DFT results

S1 Sb4 Se1 Te4 (#166) by r²SCAN+rVV10 -> formation energy -0.19 eV per atom